Calculated properties

* K4Cl2IBr (#10), 3/3 superlattice: DFT-LDA atomic volume 32 Å^3/atom
* CoMnFe2B4 (#6), 1/1 superlattice: TPSS (remark: doubtful: it includes the strain energy of another functional's geometry) E_f -0.4 eV atom⁻¹
* SnSe2, nanosheet, bilayer, 0° twist, Se over deeper-lying Se: rev-vdW-DF2 ionization energy 6.1 eV
* SnGeSeTe (#6): optB88-vdW calculated band-gap energy 0.5 eV
* SnVSe2S2 (#164), 4/4 superlattice: PBE+D3(BJ) atomic volume 21 Å^3/atom
* TiVNbHfSi8 (#8), 1/1 superlattice: DFT-LDA electronic density of states near the Fermi level (within about 0.4 eV) 0.457 states/eV per atom
* PtSe2, nanosheet, 180°-twisted bilayer with Se directly above non-interfacial Se: DFT-LDA (remark: doubtful) electron affinity (EA) 4.7 eV
* SnSTe (#156): PBE+D3(BJ) atomic volume 26 Å^3/atom
* 3R-MoSSe (R3m): r2SCAN+rVV10 second-order elastic constant C33 45.05 GPa, second-order elastic constant C44 15.06 GPa, isotropic Poisson ratio (VRH) 0.227
* BiScSe2Te, nanosheet, bilayer, parallel stacking, Te over Se: DFT-LDA (remark: doubtful) ionization energy 4.2 eV
* PtCs2C2 (#164): GGA-PBE calculated band-gap energy 1.3 eV
* PtKCsC2 (#10), 1/1 superlattice: r²SCAN electron band mass 0.26 mₑ
* ZnSnSe2, nanosheet, bilayer, parallel stacking, Se above a hollow site: PBE+D3(BJ) a 3.997 Å, mean nearest-neighbour (NN) spacing 2.563 Å, distance between the outermost atomic planes 12.76 Å, center-to-center interlayer distance 7.874 Å
* ordered In0.5Ga0.5S, nanosheet, bilayer, parallel stacking, S above a hollow site: PBE+D3(BJ) (remark: doubtful) electron affinity (EA) 4.9 eV
* AlGa3Sb2As2 (#38), 1/1 superlattice: GGA-PBEsol E_f -0.2 eV atom⁻¹
* Cu2NiCoTi4 (#11), 2/2 superlattice: EAM (force field) B0 115 GPa
* VTaCN (#31), 1/1 superlattice: GGA-PBEsol atomic volume 10 Å^3/atom
* SnSi2GeO8 (#115), 2/2 superlattice: DFT-LDA E_f -2.1 eV atom⁻¹
* Cd2AsI, sheet, two layers, turned 180°, I over a hollow: revPBE+D3(BJ)+SOC (remark: doubtful: the gap is so narrow that the bands may be crossed or inverted) calculated smallest direct gap 0.098 eV
* GaSe, sheet, two layers, parallel, Se over Se: PBE+D3(BJ) ionization energy 5.6 eV
* AlGaO3 (#8): optB86b-vdW (remark: doubtful: it includes the strain energy of another functional's geometry) E_f -2.6 eV atom⁻¹
* NbTaLiKO6 (#146), 2/2 superlattice: GGA-PBEsol calculated band-gap energy 2.7 eV
* Bi2Te2S, nanosheet, bilayer, 0° twist, Te atop Te: rVV10 ionization energy 5.4 eV
* NiCoP2 (#164): SevenNet-0 (machine-learned potential) atomic volume 12 Å^3/atom